Calculated properties

thermal ALD of Ru on Ru(10-11) from Ru(Me-amd)2(CO)2, then HCOOH, doses: 10 Pa for 2 s then 100 Pa for 10 s, with 5 s purges, Me-amd: N,N'-dimethylacetamidinate
functional: a mean-field microkinetic model on rev-vdW-DF2 (worse than guessing on published processes)
remark: this model missed its lab check; the precursor already loosens a ligand as it lands; the model has no sink for the precursor's carbon, so any that stays limits growth; self-limited growth
net Ru growth per cycle (400 °C): 3.8 atoms/nm²

thermal ALD of RuSi on Ru/Si-terminated CsCl-type RuSi(110) from Ru(Me-amd)2(CO)2, then Si3H8, doses: 10 Pa for 2 s then 100 Pa for 10 s, with 5 s purges, Me-amd: N,N'-dimethylacetamidinate
functional: a mean-field microkinetic model on optB88-vdW//rev-vdW-DF2 (worse than guessing on published processes)
remark: this model missed its lab check; growth from the precursor alone may be false; the model has no sink for the precursor's carbon, so any that stays limits growth; saturation is unsure, as dense layers rebuild the surface; no growth of RuSi, with solid Si3N4 favoured; that may be false, as this functional puts deposition too far uphill; not yet steady
net Ru growth per cycle (200 °C): 0.0097 atoms/nm²
net Si growth per cycle (200 °C): 0.015 atoms/nm²

thermal ALD of RuAl on Al-terminated RuAl(100) from RuCp2, then AlH(CH3)2, doses: 10 Pa for 2 s then 100 Pa for 10 s, with 5 s purges
functional: a mean-field microkinetic model on optB88-vdW//rev-vdW-DF2 (worse than guessing on published processes)
remark: this model missed its lab check; the model has no sink for the precursor's carbon, so any that stays limits growth; the cycles deposit an excess of the co-reactant's metal, off the film's composition, with solid C favoured; the co-reactant alone keeps depositing its own metal
net Ru growth per cycle (400 °C): 0.27 atoms/nm²